Simulation summary

| formula | symmetry | system | theory | principal ¹⁷O hyperfine value (smallest in size) [MHz] | principal ¹⁷O hyperfine value (middle in size) [MHz] | principal ¹⁷O hyperfine value (largest in size) [MHz] | core-polarization part of the isotropic ¹⁷O hyperfine coupling [MHz] |
|---|---|---|---|---|---|---|---|
| monoclinic HfO2 | P21/c | Ag on Hf's site, charge -2, spin 1/2, about C1 symmetry, nucleus: O with 2 Hf at 1.99 to 2.06 Å and 1 Ag at 2.06 Å, 2.06 Å from the atom with the most spin | HSE06 | -41.3 | -42.2 | -110 | 18.9 |